With r2SCAN, we obtain for the (131) surface of GaCuYSi in No. 63 a surface energy of 1.35 J/m2.
With r2SCAN+rVV10, we obtain for Si₅O₁₃C₂ in No. 5 a density of 1.42 g/cm³, an energy above competing phases of 158 meV/atom and a cohesive energy of 6.27 eV/atom.
Calculations on SnNi in No. 194 with r2SCAN yield an energy of formation of -0.21 eV/atom. In the lab, SnNi (phase not stated) shows a formation enthalpy of -62.7 kJ/mol (298 K).
Calculations on the (101) surface of Al₃Mg₂Si₅ in No. 123 with r2SCAN (remark: perhaps lowered by a distortion) yield a surface energy of 0.48 J/m2.
With r2SCAN, we obtain for the (101) surface of ordered In₀.₂Al₀.₈P in No. 82 a surface energy of 1.26 J/m2.
Calculations on ZnTiWO6 in P3 with HSE06 yield a computed band gap of 4.65 eV.
Calculations on Ta₃Ti₃N₇ in No. 146 (wavelength: 633, thickness: 10) with PBEsol yield a mean absorption of a small sphere in water from 400 to 700 nm of 31.0 μm² per μm³, a mean absorption of a small sphere in water from 700 to 1350 nm of 3.1 μm² per μm³ and a mean ε2 of the transitions between bands from 800 to 2500 nm of 68.0.
Calculations on AlGe in No. 61 (temperature: 300) with Boltzmann equation in the hybrid HSE06 (remark: k-mesh untested) yield a mean lattice thermal conductivity at 300 K by the Boltzmann equation in HSE06 of 6.45 W/(m K), a lattice thermal conductivity in its worst direction at 300 K by the Boltzmann equation in HSE06 of 5.15 W/(m K) and a ratio of the best direction's lattice thermal conductivity to the worst's at 300 K by the Boltzmann equation in HSE06 of 1.42.
With r2SCAN, we obtain for MnV4S8 in F-43m a volume of 18.3 Å³/atom.
Calculations on chalcopyrite BeSiAs2 in I-42d with r2SCAN+rVV10 yield an energy of formation of -0.30 eV/atom.
With r2SCAN, we obtain for Zr₆AlN₈ in No. 156 a width of the clear window above the lowest plasmon of 0.00 eV, a width of the hyperbolic range of photon energy of 0.66 eV, a chroma C* of 28, a lightness L* of 59, a redness a* of 21 and a yellowness b* of 19.
Calculations on the (20-21) surface of TcMo₂ in No. 164 with r2SCAN+rVV10 yield a work function of 4.07 eV.
With r2SCAN, we obtain for Ga₈Cu₂Ca in No. 139 a bulk modulus of 77 GPa.
With r2SCAN+rVV10, we obtain for PdBe₃Te₄ in No. 115 (temperature: 300) a lattice thermal conductivity along c at 300 K by the Boltzmann equation in r2SCAN of 6.31 W/(m K).
Calculations on chalcopyrite GaCuS₂ (carriers: both) with PBEsol, with the gap widened to HSE06's yield an electronic permittivity with the gap widened to HSE06's of 6.8 and a static permittivity with the gap widened to HSE06's of 9.2.
Calculations on CsZn2SiAs3 in P42/mmc with r2SCAN yield an energy of formation of -0.36 eV/atom.
Calculations on NbTiAuCaO₆ in No. 146 with r2SCAN yield an energy of formation of -2.57 eV/atom.
With Meep, on r2SCAN with the gap of HSE06, we obtain for NiFeHf₂As₂ in No. 122 a wire-grid transmittance at 365 nm of 58 %.
Calculations on Al₅Co₂ in No. 194 with r2SCAN yield a bulk modulus of 139 GPa.
With r2SCAN, we obtain for V₇Si₂N₁₀ in No. 194 (remark: the magnetic order is undecided) a net moment of 0.03 μB/atom.
Calculations on 1T-TiTe₂ in No. 164 with r2SCAN+D4 yield a shear modulus of 19 GPa and a Young's modulus of 46 GPa.
Calculations on L12 Pt₃Ti in No. 221 with r2SCAN yield an energy of formation of -0.92 eV/atom.
Calculations on KInBr2 in P21/m with r2SCAN+rVV10 yield a density of 3.15 g/cm³, an energy above competing phases of 59 meV/atom and a cohesive energy of 2.93 eV/atom.
Calculations on Ta₂N₃ in No. 115 with r2SCAN+rVV10 yield a net moment of 0.00 μB/atom.